Computed values

[r2SCAN] tetragonal SnSi2CGe2 (I-4m2), (001) biaxial strain, ε = +0.8%: mean biaxial stress (tension positive) = 1.199 GPa
[PBEsol] monoclinic Ge2SiN4 (Cc), (010) biaxial strain, ε = -4.5%: mean biaxial stress (tension positive) = -21.94 GPa
[PBEsol] cubic BaSrHf2O6 (Fm-3m), (110) biaxial strain, ε = +1.6%: mean biaxial stress (tension positive) = 5.162 GPa
[PBEsol] stannite Cu2CdSnSe4, (001) biaxial strain, ε = -0.5% (remark: doubtful): mean biaxial stress (tension positive) = -0.234 GPa